HI on the dmpd-covered Ru(0001) surface (1.3 dmpd nm⁻²) (1.59 nm² cell, dmpd: 2,4-dimethylpentadienyl) was studied in rev-vdW-DF2 (remark: this method missed its lab check on clean surfaces; an adsorbed state may be short-lived), where its binding energy to the surface (negative if bound) equals -0.82 eV.